SiO2 [Cc] (-1.2% uniaxial strain along [010]) was studied in rev-vdW-DF2, where its energy relative to the unstrained cell equals 0.499 meV/atom and its uniaxial stress, positive in tension equals -0.491 GPa. Within MACE-MPA-0 (machine-learned potential), YScTa2O8 [P2, #3] (-1% uniaxial strain along [010]) is found to have an energy relative to the unstrained cell of 0.455 meV/atom and a uniaxial stress, positive in tension of -1.145 GPa. Within PBEsol, γ-copper(I) bromide (+0.8% uniaxial strain along [110]) is found to have an energy relative to the unstrained cell of 0.137 meV/atom and a uniaxial stress, positive in tension of 0.288 GPa. TaPt3S2Se6 [Pm, #6] (-1% biaxial strain in the (010) plane) was studied in PBE+D3(BJ), where its energy relative to the unstrained cell equals 1.442 meV/atom and its mean in-plane stress, positive in tension equals -1.145 GPa. rutile TiO2 [P42/mnm] (+1.5% shear strain between [001] and [100]) was studied in Buckingham (force field), where its energy relative to the unstrained cell equals 0.873 meV/atom and its shear stress equals 1.841 GPa. Within PBEsol, 19H-silicon carbide (+4.5% uniaxial strain along [0001], other dimensions held) (remark: doubtful) is found to have an energy relative to the unstrained cell of 33.16 meV/atom. InGa5SbAs5 [P3m1, #156] (+2% biaxial strain in the (0001) plane) was studied in PBEsol, where its energy relative to the unstrained cell equals 7.577 meV/atom and its mean in-plane stress, positive in tension equals 2.481 GPa. Within PBEsol, Pb2BiTaO6 [Amm2] (+3% biaxial strain in the (100) plane, other dimensions held) is found to have an energy relative to the unstrained cell of 9.299 meV/atom and a mean in-plane stress, positive in tension of 3.093 GPa. Within r²SCAN, Pb4Sn3Se7 [R-3m, #166] (+2% biaxial strain in the (0001) plane) is found to have an energy relative to the unstrained cell of 5.185 meV/atom and a mean in-plane stress, positive in tension of 1.458 GPa. A sheet of SnSSe (+2% biaxial strain in its plane) was studied in PET-OMAD-S (machine-learned potential), where its energy relative to the unstrained cell equals 7.753 meV/atom and its mean in-plane stress, positive in tension equals 1.481 N/m. Within MACE-MPA-0 (machine-learned potential), a freestanding sheet of ordered In0.5Ga0.5S (+1% biaxial strain in its plane) is found to have an energy relative to the unstrained cell of 1.647 meV/atom and a mean in-plane stress, positive in tension of 0.827 N/m. W2PtNi [Pmmm, #47] (+1.5% biaxial strain in the (001) plane) was studied in PET-OMat-S (machine-learned potential), where its energy relative to the unstrained cell equals 10.86 meV/atom and its mean in-plane stress, positive in tension equals 7.691 GPa. A freestanding sheet of SnMgO2 (-3% uniaxial strain along a shortest lattice vector) was studied in PET-OMat-S+D3(BJ) (machine-learned potential), where its energy relative to the unstrained cell equals 3.784 meV/atom and its uniaxial stress, positive in tension equals -0.992 N/m. Within PET-MAD-S 1.6 (machine-learned potential), Ag3VO4 [C2/c] (+1.5% biaxial strain in the (001) plane) is found to have an energy relative to the unstrained cell of 1.219 meV/atom and a mean in-plane stress, positive in tension of 0.835 GPa. Within r²SCAN, TiW4Ru5 [P4/mmm] (+1.6% biaxial strain in the (001) plane) (remark: doubtful) is found to have an energy relative to the unstrained cell of 9.827 meV/atom. Within PET-OMat-S+D3(BJ) (machine-learned potential), ordered MoS1.25Se0.75 [P3m1, #156] (+2.4% biaxial strain in the (0001) plane) is found to have an energy relative to the unstrained cell of 15.34 meV/atom and a mean in-plane stress, positive in tension of 5.491 GPa.